Calculated properties

We ran a learned potential on amorphous silicon yttrium oxynitride (Si₀.₆₅Y₀.₃₅O₁.₁₇₄N₀.₄₃₄) and found that its mass density is 3.605 g/cm³, its atomic density is 76.27 atoms/nm³ and its mean cation co-ordination number is 4.90.
We ran r2SCAN with HSE06's shift on amorphous hafnium lanthanum aluminum oxynitride (La/(Hf+La+Al) = 0.28, Al/(Hf+La+Al) = 0.2, N/(N+O) = 0.35) (remark: a learned potential made the glass) and found that its theoretical Tauc-plot optical bandgap is 3.60 eV and its refractive index at 633 nm is 2.237.
We ran r2SCAN on amorphous hafnium silicon oxide (Si/(Hf+Si) = 0.17) (remark: a learned potential made the glass) and found that its static dielectric constant ε0 is 16.2.
We ran r2SCAN on amorphous Zr₀.₅₁Y₀.₄₉ alloy (remark: a learned potential made the glass) and found that its mass density is 5.360 g/cm³, its average coordination number is 12.0, its average distance between bonded atoms is 3.381 Å and its ΔEf is 0.173 eV per atom.
We ran r2SCAN+rVV10 on a-Ta₀.₅₁Hf₀.₂₈Si₀.₂₁Ox (remark: a learned potential made the glass) and found that its mass density is 6.970 g/cm³, its elastic modulus is 97.4 GPa, its mean number of nearest neighbours around a cation is 5.43, its average distance between bonded atoms is 1.947 Å and its ΔEf is -3.17 eV per atom.
We ran r2SCAN with HSE06's shift on amorphous Ge27Si5Se47Te21 (remark: a learned potential made the glass; this method failed a lab check: Tauc gap, between like materials) and found that its theoretical Tauc-plot optical bandgap is 1.17 eV.
When amorphous Co₀.₇₈B₀.₁₅Zr₀.₀₇ alloy is calculated with r2SCAN (remark: a learned potential made the glass), the mass density is 8.277 g/cm³, the average coordination number is 12.2, the average distance between bonded atoms is 2.482 Å and the ΔEf is -0.00569 eV per atom.
We ran r2SCAN on amorphous Sb33Se34Te33 (remark: a learned potential made the glass) and found that its static dielectric constant ε0 is 32.3.
When amorphous N40Si35H25 at 2.062 g/cm³ is calculated with r2SCAN (remark: a learned potential made the glass), the static dielectric constant ε0 is 5.46.
We ran r2SCAN on a-Se₀.₄₂Ga₀.₃Ge₀.₂₈ (remark: a learned potential made the glass) and found that its static dielectric constant ε0 is 16.2.
When a-Sb₀.₅₉Se₀.₃₂As₀.₀₉ is calculated with r2SCAN+rVV10 (remark: a learned potential made the glass), the mass density is 5.684 g/cm³, the elastic modulus is 26.2 GPa, the average coordination number is 2.80, the average distance between bonded atoms is 2.748 Å and the ΔEf is -0.0260 eV per atom.
We ran r2SCAN+rVV10 on amorphous As31Ge25Se44 (remark: a learned potential made the glass) and found that its mass density is 4.465 g/cm³, its elastic modulus is 21.3 GPa, its average coordination number is 2.80, its average distance between bonded atoms is 2.429 Å and its ΔEf is -0.0770 eV per atom.
We ran r2SCAN on amorphous silicon oxynitride (SiO₀.₉₅₉N₀.₆₉₄) (remark: a learned potential made the glass) and found that its static dielectric constant ε0 is 5.37.
When amorphous Y50Nb22La16Al12 oxide is calculated with r2SCAN (remark: a learned potential made the glass), the static dielectric constant ε0 is 21.4.
We ran r2SCAN on amorphous aluminum boron oxynitride (Al₀.₇₅B₀.₂₅O₀.₇₆₆N₀.₄₉) (remark: a learned potential made the glass) and found that its static dielectric constant ε0 is 7.65.
When a-Sb₀.₄Te₀.₃₉Se₀.₂₁ is calculated with r2SCAN with HSE06's shift (remark: a learned potential made the glass; this method failed a lab check: Tauc gap, between like materials), the theoretical Tauc-plot optical bandgap is 0.859 eV.